Simulation summary

crystal & symmetry & system & theory & remark & result \\
\hline
Ga3AlN2P2 & R3m & - & hybrid DFT (HSE06) & - & average volume per atom 16 Å³ per atom \\
ordered LiGaSe1.5S0.5 & C2, monoclinic & - & SevenNet-0 (machine-learned potential) & - & transverse acoustic velocity vT in polycrystalline form 2.059 km s⁻¹; Debye temperature derived from elastic moduli 239.7 K \\
Cu2GaBTe4 & I-4 & -1% uniaxial strain along [100] & DFT (r2SCAN) & doubtful & average ε∞ 11.35; zero-frequency electronic refractive index (directional average) 3.369 \\
WMoO4 & R3m & - & rVV10 & - & C13 14.87 GPa; C33 65.06 GPa; C44 13.30 GPa; νH 0.267 \\